Computed values

transition state in the aqueous cleavage of the Ge-H bond of Ge(SiH3)3-H (a cluster model of SiGe) by acid hydrolysis with H3O⁺, 3 further explicit waters, etchant at 1 mol/L, direct path with no adduct; at this point: Ge-O forms, Ge-H breaks and H transfer by B3LYP-D4/C-PCM -> germanium–hydrogen separation along the bond to the leaving group 1.825 angstrom, modulus of the imaginary frequency ωi 521 1/cm, r(Ge–O, forming) 2.379 angstrom, entering group–reaction centre–leaving group angle 174 degrees